First-principles data

According to r2SCAN, F on O's site in amorphous In-Ga oxide (In:Ga = 1:2) (mean over sites) (remark: a learned potential made the glass; not checked against measurements) has a reaction energy for filling the oxygen vacancy with ½F2 (charge state 0 → +1, Fermi level at the CBM, negative if favorable) of -4.60 eV and a reaction energy for filling the oxygen vacancy with ½F2 (charge state +2 → +1, Fermi level at the CBM, negative if favorable) of -4.59 eV.
According to harmonic transition-state theory on r2SCAN+rVV10//rev-vdW-DF2, Al(C2H5)F(ads) → AlF(ads) + C2H5(ads) on Al3Ta(110) with Al termination (remark: the same calculation in rev-vdW-DF2 missed its lab check on barriers; the saddle has no imaginary mode on a rigid slab; the saddle is mainly another motion than the bond's breaking) has a log10(kf/s⁻¹) at 200 °C of 1.2, a log10(kf/s⁻¹) at 300 °C of 3.3, a log10(kf/s⁻¹) at 400 °C of 4.7 and a 300 °C reverse rate constant per site at unit coverages, log10(k/s⁻¹) of 10.6.
According to r2SCAN+rVV10, the reaction Zr(NMe2)4 → Zr(NMe2)3* + NMe2* (Zr(NMe2)4 = tetrakis(dimethylamido)zirconium) at a full inhibitor layer of acetic acid (bound by AcOH + OH* → C2H3O2* + H2O; 4.5 per nm²) on hydroxylated monoclinic ZrO2(-111), with 4.5 bridging OH per nm² (1.33 nm² cell) (remark: an unconfirmed saddle) has a transition-state Bader charge of the reacting N atom of -1.25 e.
According to scalar-relativistic r2SCAN, an isolated neutral Mo–Tl atom pair (most stable electronic state found) has an energy of the next electron configuration found above the lowest at 1 Å separation of 0.37 eV, an energy of the next electron configuration found above the lowest at 1.1 Å separation of 0.25 eV, an energy of the next electron configuration found above the lowest at 1.2 Å separation of 0.19 eV, an energy of the next electron configuration found above the lowest at 1.3 Å separation of 0.29 eV, an energy of the next electron configuration found above the lowest at 1.4 Å separation of 0.04 eV and an energy of the next electron configuration found above the lowest at 1.5 Å separation of 0.56 eV.
According to rev-vdW-DF2, Ti(N(CH3)2)4 adsorbed on Si-terminated C54-TiSi2(111) precovered with 17.6 Ti per nm² (surface cell area 1.82 nm²) (remark: this method missed its lab check on clean surfaces; the program warned about an electronic state) has an adsorption energy E_ads (negative = bound) of -3.29 eV.
According to RPBE//r2SCAN+rVV10, the reaction C2H5* → H* + C2H4(g) (β-hydride elimination; the group's β H atom goes to the Si atom that bore the alkyl) at two bonded surface atoms (Si-C2H5 and C-H) on 4H-SiC(11-20) with H on all other sites (1.07 nm² surface cell) (remark: not checked against measurements) has a reaction energy including product desorption of 0.80 eV, a reaction energy with products still adsorbed of 0.90 eV and an E_des of the gaseous product of -0.10 eV.
According to r2SCAN ΔSCF on r2SCAN+rVV10 geometries, a Cl atom (no bond to the surface; accepting 3 H bonds from O) of reacted HCl (split into Cl (with no bond to the surface) and H (on O)) on hydroxylated (0001) surface of α-Al2O3 with a bridging OH density of 15.3 nm⁻² (coverage 0.73 × 10¹⁴ cm⁻²) (remark: its lab check passed, but had no case like this; other products may be lower) has a binding energy Eb of the chlorine 2p3/2 level with respect to the vacuum level of the surface without adsorbates (calibrated to one measured line) of 201.84 eV.
At the optB88-vdW//rev-vdW-DF2 level, the reaction CH3NH* → CH2NH* + H* on Al/Ir-terminated IrAl(110) (remark: not checked against measurements) shows a reaction energy for separately adsorbed reactants and products of -0.16 eV.
At the B3LYP-D4/C-PCM level, the third transition state in the aqueous cleavage of the In-O bond of In(OH)2(H2O)-OGa(OH)2(H2O) (a cluster model of an oxide of In, Ga, Zn or Sn, such as IGZO or ITO) by HF2⁻ (3 further explicit waters, etchant at 1 mol/L, a path on which the metal first binds the new group; at this point: In-O breaks) shows a distance between the central In and the leaving O of 3.331 Å and an unsigned wavenumber of the imaginary mode of 64 cm^-1.
At the r2SCAN + spin-orbit coupling + Boltzmann transport with a constant mean free path level, YPtGe (space group Pnma) (crystal structure from r2SCAN, cell edges b, a, c in order of increasing length) (remark: not checked against measurements) shows a transverse orbital magnetoresistance Δρ/ρ at Bλ = 100 T nm (averaged over three axes) of 3.2 %, a transverse orbital magnetoresistance Δρ/ρ at Bλ = 1000 T nm (averaged over three axes) of 76 %, a relative resistivity change from orbital motion in a longitudinal magnetic field, averaged over three axes at Bℓ = 100 T nm of 1.2 % and a relative resistivity change from orbital motion in a longitudinal magnetic field, averaged over three axes at Bℓ = 1000 T nm of 19 %.
At the r2SCAN+rVV10 level, the removal of one surface atom as GeF(g) on clean p(2×2)-reconstructed Ge(100) surface with asymmetric (buckled) dimers after uptake of 1.6 F atoms/nm² (1.28 nm² surface cell) (remark: not checked against measurements; an upper bound) shows a minimum removal energy over the sites sampled, any ligands coming from the surface of 4.34 eV.
According to ωB97M-V/SMD//B3LYP-D4 with no outer waters, the aqueous conversion of [Ni(C2O4)2(H2O)2]²⁻ (octahedral, triplet, ligand bound by 4 carboxyl O) to [Ni(C2O4)2(H2O)]²⁻ (square pyramidal, triplet, ligand bound by 4 carboxyl O) (balanced by liquid water; ligand, in any protonation state: oxalate) (remark: not checked against measurements) has a standard Gibbs energy change at 25 °C of 20.0 kJ/mol.
At the RPBE level, Ta at the Σ13 (431)[-111] STGB in bcc Mo (area per solute atom of 1.01 nm²) (remark: only its sign in r2SCAN was checked against measurements) shows a Rice-Wang change in work of separation per solute atom, solute at its most stable site on either fracture surface (negative if embrittling) of 0.23 eV.
According to rev-vdW-DF2, a heterostructure of monolayer PtS2 on polar monolayer CuInP2S6 (commensurate √3×√3/1×1 stack, 30° relative rotation, matching strain applied to the polar layer, its dipole moment directed away from PtS2, which faces its copper-free side) (remark: not checked against measurements) has a valence band offset (PtS2 VBM minus polar-layer VBM) of 0.243 eV, a PtS2 VBM vs. vacuum below the polar layer of -5.805 eV, a CBM offset ΔE_CBM of PtS2 referenced to the polar layer of 0.287 eV and an ECB of PtS2 on the vacuum scale (zero in the vacuum beneath the polar layer) of -4.178 eV.
According to r2SCAN, a Ga atom (bonded to 5 O; 3.25 Å from the defect) at interstitial H (charge -1; as a hydroxyl; nearest metals Zn at 2.3 Å, Zn at 2.5 Å, Zn at 2.6 Å, In at 2.7 Å and Ga at 3.3 Å) in InGaZnO4 in the amorphous state (remark: not checked against measurements; a learned potential made the glass; it may ionize in a larger cell; metals trap two of the electrons, and in HSE06 such forms are almost never as stable as charge +1; without the cell's charged background, about 0.2 eV higher per unit of positive charge; with the core hole its sign may differ) has an initial-state Ga 1s binding energy relative to the average for gallium in the defect-free film of -0.66 eV and an initial-state ΔBE(Ga 1s) vs. the same atom without the defect of 0.02 eV.
According to HSE06 on r2SCAN geometries, an O atom (bonded to 4 In; 2.89 Å from the defect) at an O vacancy holding two H (charge 0; as two H on metals; the missing O was bonded to 4 In; nearest metals In at 2.1 Å, In at 2.2 Å, In at 2.3 Å, In at 2.3 Å and In at 3.4 Å) in amorphous In-Ga-Zn-O (In:Ga:Zn = 10:1:1) (remark: such values missed their lab check; a learned potential made the glass) has a NQCC C_Q for ¹⁷O of 1.38 MHz.
At the ωB97M-V/SMD//B3LYP-D4 level, the aqueous cleavage of the Si-C bond of Si(CH3)2(OH)-CH3 (a cluster model of a low-k organosilicate) by acid hydrolysis with H3O⁺ (3 further explicit waters, etchant at 1 mol/L, dissociative path) (remark: this method missed its lab check; in ωB97M-V/SMD it lies below a neighboring minimum, so is no barrier from that side; probably too high, as the hydronium must stay beside the bond) shows a G_rel of the 2nd TS (H transfer, 25 °C, reference: reactants at infinite separation) of 111.2 kJ/mol.
At the TASK on r2SCAN geometries level, SnO2 (P42/mnm) doped on the O site at an atomic ratio Cl/(Cl+O) of 3.12% (1.7×10²¹ cm⁻³) (ordered uncharged dopants of point symmetry mm2, r2SCAN-optimized lattice of the undoped material, spin-orbit effects ignored) (remark: not checked against measurements; another form is close in energy, and other methods may prefer it) shows a band velocity at the Fermi surface normalized to the undoped band's (corrected for the dopant array's band folding) of 0.97, a spectral weight of the unfolded band at the Fermi surface of 95 %, a Cl band character at EF of 2.0 % and a projected weight of the undoped band on the atom to be replaced, at the Fermi surface of 1.5 %.
At the ωB97M-V without VV10//ωB97X-D3(BJ) level, gaseous GeH2(OMe)2 (name: dimethoxygermane) shows an electric dipole moment of 0.01 D.
According to LDA on r2SCAN geometries, slip on (101) with slip vector [010] in PtGe (space group Pnma) (slip between adjacent atomic layers 1.60 Å apart, cell setting with b < a < c) (remark: not checked against measurements) has an unstable stacking energy, atoms relaxed only perpendicular to the fault plane of 797 mJ/m².
At the transition-state theory on rev-vdW-DF2//r2SCAN+rVV10 level, the reaction PhSH → SPh* + H* (by S-H scission, opening one of the surface's Si-N bonds; PhSH = benzenethiol) on amorphous Si3N4 with 4.3 NH2 and 4.3 NH per nm² (1.16 nm² cell, gas at 10 Pa) (remark: this method missed its lab check on sticking probabilities; a lower path may exist; its edge-sharing tetrahedra may be unusually reactive; one patch of a glass that a learned potential made; the slab has a lower form; with estimated vibrations) shows a log10 of the forward rate constant from the adsorbed state (s⁻¹) at 250 °C of 4.8.
At the r2SCAN level, antisite O on the N sublattice in sinoite (Si2N2O) (charge +1, C1 symmetry, atom: the defect's O, with 3 Si as neighbours) shows an on-site force constant along the stiffest axis (all other atoms fixed) of 25.2 eV/Å², an intermediate principal value of the onsite force-constant tensor Φii (all other atoms clamped) of 23.2 eV/Å² and a minimum principal value of the onsite force-constant tensor Φii (all other atoms clamped) of 8.61 eV/Å².
At the harmonic transition-state theory on r2SCAN+rVV10//rev-vdW-DF2 level, H abstraction from adsorbed SiHOC(CH3)(CHC(CH3)(O)), giving SiOC(CH3)(CHC(CH3)(O))* + H*, on Cu(111) (remark: the same calculation in rev-vdW-DF2 missed its lab check on barriers) shows a log10(kf/s⁻¹) at 200 °C of 8.0, a log10(kf/s⁻¹) at 300 °C of 9.0, a log10(kf/s⁻¹) at 400 °C of 9.6 and a 300 °C reverse rate constant per site at unit coverages, log10(k/s⁻¹) of 9.9.
At the ωB97X-D3(BJ) level, gaseous Ru(cyclo[CH2CHCHCHCHCH])(CO)3 shows an electric dipole moment of 2.91 D.
According to ωB97M-V//ωB97X-D3(BJ), F atom elimination from FCN upon gas-phase electron capture to leave the CN⁻ anion (parent molecule: cyanogen fluoride) (remark: not checked against measurements) has a thermochemical threshold at 0 K of 1.33 eV.
At the HSE06-D3(BJ)//r2SCAN+rVV10 with a CCSD(T) cluster correction level, the reaction CH3* + H* → CH4(g) (recombinative desorption) at the two atoms of one dimer (Si-CH3 and Si-H) on 2×1-reconstructed Si(001), otherwise H-terminated (2.36 nm² surface cell) (remark: not checked against measurements) shows a reaction energy including product desorption of 1.96 eV, a reaction energy with products still adsorbed of 1.81 eV and an E_des of the gaseous product of 0.16 eV.
According to TASK, near-interfacial oxygen vacancy in the SiO2/Si(111) system (distance to interface 2 = 3.8 Å, in a-SiO2, Si coordination number 2) (remark: one site in one model; shallow levels aren't counted) has a stable charge q for EV ≤ EF ≤ EC of Si of 0.00 e.
According to RPBE//r2SCAN+rVV10, the reaction Al(C2H5)* + F* + Zn(C2H5)2(g) → Al(C2H5)2* + ZnF(C2H5)(g) at a top Al atom (originally bonded to 4 F and 2 O) on AlOF (amorphous) (reconstructed surface, 1.39 nm² cell) (remark: not checked against measurements; a state may be metastable; one site of one small amorphous model) has a reaction energy ΔE for taking up the ligand of 1.98 eV.
According to r2SCAN molecular dynamics, one impact of a neutral 8 eV He atom on pristine tungsten (100) surface (normally incident, aimed 1.21 Å from one top-layer W atom and 1.58 Å from another, substrate temperature 0 K, depths relative to the highest substrate atom, negative above it) (remark: one trajectory, not a mean) has an E_kin,slab(t = 0.7 fs) of 0.00 eV, an E_kin,slab(t = 4 fs) of 0.00 eV, an E_kin,slab(t = 7.4 fs) of 0.00 eV, an E_kin,slab(t = 10.9 fs) of 0.00 eV, an E_kin,slab(t = 16.1 fs) of 0.08 eV and an E_kin,slab(t = 20.4 fs) of 0.35 eV.
According to B2GP-PLYP-D3(BJ)//ωB97X-D3(BJ), SbHF2 → SbF2 + H (gas phase) (remark: not checked against measurements) has a 0 K bond dissociation energy of 2.61 eV.
According to TASK, near-interface N vacancy in Al2O3/GaN(0001) (in GaN, 3.5 Å from interface 2 (GaN (000-1), N face, against Al2O3), 4 Ga neighbours) (remark: one site in one model; a metastable level in HSE06; the same calculation in HSE06 missed its lab check) has an energy of the +2/+1 transition level relative to the valence-band edge of GaN of 0.00 eV, an energy of the +1/0 transition level relative to the valence-band edge of GaN of 2.65 eV and an energy of the 0/-1 transition level relative to the valence-band edge of GaN of 2.64 eV.
According to RPBE//rev-vdW-DF2, CCC(C)CCHCO/Ru(10-11) (remark: the same calculation in rev-vdW-DF2 missed its lab check) has a ΔEf (vs. CH4(g), H2O(g), H2(g)) of 11.29 eV.